Compound	Space group	Case	Functional	Remark	Result
clean TiN(100) surface	-	reaction Hf(NMe2)4 → C8H23HfN4* + H* (by C-H scission, on the surface's metal atoms; Hf(NMe2)4 = tetrakis(dimethylamido)hafnium) at a full inhibitor layer of pyridine (bound by pyridine → C5H4N* + ½ H2; 4.5 per nm²), less one molecule per cell,, lateral cell area 1.78 nm², under 10 Pa of gas	transition-state theory on optB88-vdW//r2SCAN+rVV10	not checked against measurements; a higher saddle may lie on the way; its electronic state is in doubt; with estimated vibrations	Arrhenius activation energy referenced to the adsorbed state at 250 °C 2.24 eV; log10[k(250 °C)/s⁻¹] for the adsorbed precursor state reacting -13.7
parallel InSe homobilayer undergoing a sliding-induced stacking transition from AbbA BccB to AbbA CaaC	-	4 GPa out-of-plane compression, bottom-to-top site notation, anions capitalized	optB86b-vdW	the same calculation in r2SCAN+rVV10 missed its lab check; sensitive to the choice of valence shells	shear domain wall width (Frenkel-Kontorova model) 1.83 nm
free-standing (001) slab of polar orthorhombic (Pca21) ZrO2 with 6 cation layers	-	polar axis c, with 1 × (O added as a peroxide) on each face per 27 Å² cell, faces named by its polarization as cut	r2SCAN+rVV10	not checked against measurements; the film left that phase as it relaxed, and what it became depends on the search	avg. cation Bader charge, cation layer no. 1 from positive polar face 2.62 e; avg. cation Bader charge, cation layer no. 2 from positive polar face 2.67 e; avg. cation Bader charge, cation layer no. 3 from positive polar face 2.67 e; avg. cation Bader charge, cation layer no. 4 from positive polar face 2.67 e; avg. cation Bader charge, cation layer no. 5 from positive polar face 2.67 e; avg. cation Bader charge, cation layer no. 6 from positive polar face 2.62 e
bare W(110)	-	Mo(CO)6 adsorbed on a full inhibitor layer of ethanol (bound by EtOH → C2H5O* + ½ H2; 6.7 per nm²), less one molecule per cell,, 1.48 nm² cell	rev-vdW-DF2//r2SCAN+rVV10	not checked against measurements; the reference layer relaxed to a lower form	molecular adsorption energy (negative if bound) -0.26 eV
bare Ru(0001) slab	-	reaction Ru(EtCp)2 → C14H17Ru* + H* (by C-H scission; Ru(EtCp)2 = bis(ethylcyclopentadienyl)ruthenium) at a full inhibitor layer of CF3COOH (bound by CF3COOH → C2O2F3* + ½ H2; 6.3 per nm²), 1.57 nm² periodic slab model	optB88-vdW//r2SCAN+rVV10	not checked against measurements; from a constrained structure, not a true saddle; the inhibitors move aside, over an unknown barrier	ΔE‡ relative to the separated reactants 3.81 eV; transition-state energy relative to the adsorbed state 4.90 eV; ΔETS = ETS(with inhibitor) − ETS(without inhibitor), best site on each surface 5.49 eV
a Si dangling bond (backed by two N and one O) near the interface of Si2N2O on Si(001)	-	3.4 Å into the amorphous Si2N2O from interface 2, total charge 0, reaction: Si• + H2O → Si-OH + H	r2SCAN+rVV10 + transition-state theory with a kT/h prefactor	one path at one site in one model; the bonds that change differ from those named; the released atom ends up bonded, not free; not checked against measurements	common logarithm of the zero-point-corrected back-reaction rate in s⁻¹ at 125 °C -8.2; common logarithm of the zero-point-corrected back-reaction rate in s⁻¹ at 400 °C 0.7
tetragonal tantalum phosphide	I4_1md, tetragonal	free-standing 0.98 nm diameter [100] nanowire, wire stoichiometry Ta8P8, 16 atoms in the 1D unit cell, temperature 300 K, axial current flow	PBEsol on rescaled r2SCAN geometries	not checked against measurements	Sharvin conductance at a Fermi-level offset of -0.2 eV 1.56 G₀; Sharvin conductance at a Fermi-level offset of -0.1 eV 2.03 G₀; Sharvin conductance at a Fermi-level offset of +0.1 eV 2.69 G₀; Sharvin conductance at a Fermi-level offset of +0.2 eV 4.22 G₀
amorphous SiO2 with 4.1 OH per nm²	-	reaction O-H* + O-SiCl3* → (O)2SiCl2* + HCl (later ligand exchange; following O-H* + SiCl4 → O-SiCl3* + HCl; the grafted Si is bonded to one O of the surface), 1.45 nm² cell	rev-vdW-DF2//r2SCAN+rVV10	r2SCAN+rVV10 missed its lab check on barriers; one patch of a glass that a learned potential made	forward reaction barrier, Ea,fwd 1.08 eV; backward barrier from the adsorbed products 0.96 eV
SiF3N(CH3)2* → SiF2N(CH3)2* + F* on the Si-terminated CoSi2(111) surface	-	-	harmonic transition-state theory on optB88-vdW//rev-vdW-DF2	the same calculation in rev-vdW-DF2 missed its lab check on barriers; the saddle is mainly another motion than the bond's breaking	log10 kf(200 °C) in s⁻¹ 5.2; log10 kf(300 °C) in s⁻¹ 6.2; log10 kf(400 °C) in s⁻¹ 6.9; log₁₀(k_−1/s⁻¹), reverse step, per site with θ = 1 for each reacting adsorbate, T = 300 °C 2.1; base-10 logarithm of the reactive sticking coefficient at 300 °C -6.1
isolated neutral Cd–La diatomic system	-	lowest-energy electronic solution found	scalar-relativistic r2SCAN	-	HOMO energy at 1.4 Å -2.94 eV; HOMO energy at 1.5 Å -2.71 eV; HOMO energy at 1.6 Å -2.89 eV; HOMO energy at 1.8 Å -3.01 eV; HOMO energy at 2 Å -3.07 eV; HOMO energy at 2.2 Å -3.13 eV
amorphous Si3N4 film surface with NH2 and NH site densities of 4.3 and 4.3 nm⁻², respectively	-	reaction N-H* + Ru(EtCp)2 → N-Ru(EtCp)* + EtCpH (Ru(EtCp)2 = bis(ethylcyclopentadienyl)ruthenium) at a full inhibitor layer of pivalic acid (bound by tBuCOOH + NH2* → C5H9O2* + NH3; 3.4 per nm²), lateral cell area 1.16 nm², under 10 Pa of gas	transition-state theory on rev-vdW-DF2//r2SCAN+rVV10	not checked against measurements; a structure isn't fully relaxed; from a constrained structure, not a true saddle; its edge-sharing tetrahedra may be unusually reactive; one patch of a glass that a learned potential made; the slab has a lower form; with estimated vibrations	log10[k(250 °C)/s⁻¹] for the adsorbed precursor state reacting -80.9
gaseous AlH3(SMe2)	-	name: (dimethyl sulfide)trihydridoaluminium	ωB97M-V without VV10//ωB97X-D3(BJ)	-	molecular dipole moment 4.76 D
reaction Hf(N(CH3)2)(NH)* → Hf(HN(CH3)2)N* on Hf/N-terminated HfN(100)	-	-	harmonic transition-state theory on optB88-vdW//rev-vdW-DF2	the same calculation in rev-vdW-DF2 missed its lab check on barriers; the program warned about an electronic state	log10 kf(200 °C) in s⁻¹ -9.1; log10 kf(300 °C) in s⁻¹ -5.1; log10 kf(400 °C) in s⁻¹ -2.2; log10 of the reverse rate coefficient in s⁻¹ at 300 °C 8.3
clean Si(001)-(2×1) surface	-	reaction BCl3(g) → BCl2* + Cl* (dissociative adsorption; the two halves go to neighbouring atoms of two dimers in one row) at whichever two nearby dimer atoms give the lowest path (bare Si and bare Si), 2.36 nm² simulation cell	r2SCAN+rVV10	a state with two lone dangling bonds may have a lower, spin-polarized form	new B-Si bond length in the product 2.01 angstrom; new Cl-Si bond length in the product 2.08 angstrom
gas-phase dissociative electron attachment e⁻ + TiCl2(OMe)2 → TiCl(OMe)2 + Cl⁻	-	-	ωB97M-V//ωB97X-D3(BJ)	not checked against measurements	0 K thermochemical limit for the reaction 0.38 eV
electron-induced dipolar dissociation of gaseous VO(NH2)2 into O⁻ and V(NH2)2⁺	-	-	CCSD(T)//ωB97X-D3(BJ)	not checked against measurements; some of this molecule's thresholds have a large triples correction	0 K thermochemical limit for the reaction 12.49 eV